Computed values

lithium calcium phosphide (LiCaP) (space group Pnma) by DD-RSH-CAM → computed band gap 2.23 eV
NbKSeBr4 (space group C2) by HSE06 → computed least direct gap 2.52 eV
beryllium diphosphate (space group C2/m) by r2SCAN, of the electrons alone, at long wavelengths → birefringence 0.022, refractive index 1.496
RuAsP (space group P2/m) by r2SCAN+rVV10 → energy of formation -0.54 eV/atom
Sr-Ga-Al compound SrGa2Al2 (space group I4/mmm), wavelength: 633, thickness: 10 by r2SCAN+rVV10, from the optical spectrum → plasma energy of the free electrons 4.37 eV
Li-Au-In compound Li2AuIn (space group F-43m) by isotropic Eliashberg theory in PBEsol → superconducting temperature by isotropic Eliashberg theory 0.3 K
lithium calcium nitride (LiCaN) (space group Pnma) by r2SCAN, averaged at 300 K → mean hole mass 2.77 mₑ
Y3Ru4Zn2Sn5 (space group Immm) by r²SCAN → energy above competing phases 49 meV/atom, states at Fermi level 0.67 per eV per atom
Sn2SiSe4 (space group Pc) by r²SCAN → density-of-states mass of the electrons 2.14 mₑ, electron mass in the lightest direction 0.65 mₑ, electron mass in the heaviest direction 1.95 mₑ, electrons' distance to the next band at their edge 0.40 eV, density-of-states mass of the holes 0.85 mₑ, hole mass in the lightest direction 0.16 mₑ
Ti3Al2C4 (space group R-3m) by r²SCAN → shear modulus 144 GPa, Young's modulus 350 GPa
BaS2 (space group C2/c), temperature: 300 by PBEsol → lattice thermal conductivity in its best direction at 300 K by the Boltzmann equation in PBEsol 2.69 W/(m K), mean lattice thermal conductivity with one isotope of each element at 300 K by the Boltzmann equation in PBEsol 2.46 W/(m K), share of the heat-carrying phonons' scattering that is by four-phonon collisions at 300 K by the Boltzmann equation in PBEsol 12 %, free path beyond which half of the heat is carried at 300 K by the Boltzmann equation in PBEsol 18.8 nm
thallium copper sulfide (TlCu2S2) (space group I4/mmm) by r2SCAN+rVV10 → density 7.00 g/cm³, energy above competing phases -16 meV/atom, cohesive energy 3.69 eV/atom, states at Fermi level 0.50 per eV per atom